| Compound | Symmetry | System | Theory | Remark | Result |
|---|---|---|---|---|---|
| Y3InP4 | Pm-3m, No. 221 | - | MS2 | - | density of states within about 0.2 eV of the Fermi energy 0.169 states/eV per atom |
| PrNi2B2C | I4/mmm | -1.2% biaxial strain in the (110) plane | PBEsol | doubtful: the cells may be in different spin or electronic states, so their differences needn't come from the stated change | density of states within about 0.2 eV of the Fermi energy 1.547 states/eV per atom; spin polarization around the Fermi energy 71.42 %; maximum spin magnetic moment on a single atom 1.724 μ_B; E_strain 2.339 meV per atom |
| Mo2Ru | Fm-3m | on the lattice of Mo2Co | LDA | - | density of states within about 0.2 eV of the Fermi energy 0.972 states/eV per atom; Fermi velocity averaged over the Fermi surface 4.918 10⁵ m/s |
| TaNb2CN2 | Immm, No. 71 | +3% equibiaxial strain in (001) | PBE | - | density of states within about 0.2 eV of the Fermi energy 0.466 states/eV per atom; E_strain 32.57 meV per atom; direction-averaged in-plane stress σip (positive for tension) 15.11 GPa |
| VMo2CrN4 | P-6m2 | +1.8% shear strain between [11-20] and [0001] | LDA | - | density of states within about 0.2 eV of the Fermi energy 0.449 states/eV per atom; E_strain 2.522 meV per atom; shear stress 5.108 GPa |
| Mg3Na2P2S | P4/mmm, No. 123 | keeping the Mg3Ag2P2S lattice | optB86b-vdW | - | density of states within about 0.2 eV of the Fermi energy 0.219 states/eV per atom |
| HfSnSe2Te2 | - | sheet | r2SCAN | - | density of states within about 0.2 eV of the Fermi energy 0.246 states/eV per atom |
| Ga2AsBi | R3m, No. 160 | - | PBE | - | density of states within about 0.2 eV of the Fermi energy 0.108 states/eV per atom |
| TaVS5 | I4mm | at 4.5 GPa | PBE | - | density of states within about 0.2 eV of the Fermi energy 0.519 states/eV per atom |
| ReSSe | P63mc, No. 186 | - | r2SCAN | - | density of states within about 0.2 eV of the Fermi energy 0.697 states/eV per atom |
| Hf3Nb2N5 | R-3m, No. 166 | uniaxially strained by +0.5% along [1-100] | r2SCAN | - | density of states within about 0.2 eV of the Fermi energy 0.338 states/eV per atom; E_strain 0.322 meV per atom; longitudinal stress in uniaxial tension (+) or compression (−) 1.819 GPa |
| Cr2CN | P-6m2, No. 187 | uniaxially strained by -4.5% along [0001], zero transverse strain | PBE | - | density of states within about 0.2 eV of the Fermi energy 0.459 states/eV per atom; E_strain 47.51 meV per atom; longitudinal stress in uniaxial tension (+) or compression (−) -42.57 GPa |
| ZrTi4N5 | Immm, No. 71 | - | SCAN | - | density of states within about 0.2 eV of the Fermi energy 0.402 states/eV per atom |
| NaSr2CBr | P4mm, No. 99 | - | PBE | - | density of states within about 0.2 eV of the Fermi energy 0.316 states/eV per atom |
| L12 Pt3Sn | Pm-3m, No. 221 | - | PBEsol | - | density of states within about 0.2 eV of the Fermi energy 0.295 states/eV per atom; Fermi velocity averaged over the Fermi surface 3.118 10⁵ m/s |
| WVP2Cl2 | P-6m2, No. 187 | - | rev-vdW-DF2 | - | density of states within about 0.2 eV of the Fermi energy 0.734 states/eV per atom |
| BaNi2As2 | C2/m, No. 12 | (001) in-plane biaxial strain of +1.6%, no out-of-plane cell relaxation | WC | - | density of states within about 0.2 eV of the Fermi energy 0.692 states/eV per atom |
| CsCl-type ZrRh | - | - | PBEsol | - | density of states within about 0.2 eV of the Fermi energy 0.929 states/eV per atom; Fermi velocity averaged over the Fermi surface 5.613 10⁵ m/s |
| CuSn4 | Ccce, No. 68 | - | TPSS | - | density of states within about 0.2 eV of the Fermi energy 0.428 states/eV per atom |
| CrW2CN2 | Amm2, No. 38 | uniaxially strained by +1% along [100] | PBE | - | density of states within about 0.2 eV of the Fermi energy 0.483 states/eV per atom; E_strain 2.567 meV per atom; longitudinal stress in uniaxial tension (+) or compression (−) 8.236 GPa |
| TiMoSi2 | Pmc21, No. 26 | (100) in-plane biaxial strain of +2.25%, no out-of-plane cell relaxation | PBE | - | density of states within about 0.2 eV of the Fermi energy 0.832 states/eV per atom; E_strain 16.77 meV per atom; direction-averaged in-plane stress σip (positive for tension) 8.149 GPa |
| V2SiO2 | - | sheet | PBEsol | - | density of states within about 0.2 eV of the Fermi energy 0.900 states/eV per atom; spin polarization around the Fermi energy 40.81 %; maximum spin magnetic moment on a single atom 0.415 μ_B |
| CoNiSi | F-43m, No. 216 | - | r2SCAN | - | density of states within about 0.2 eV of the Fermi energy 1.161 states/eV per atom; Fermi velocity averaged over the Fermi surface 2.648 10⁵ m/s; spin polarization around the Fermi energy -63.48 %; maximum spin magnetic moment on a single atom 1.670 μ_B |
| AgCuS | P4/nmm, No. 129 | +2.4% equibiaxial strain in (100) | PBEsol | doubtful | density of states within about 0.2 eV of the Fermi energy 0.087 states/eV per atom |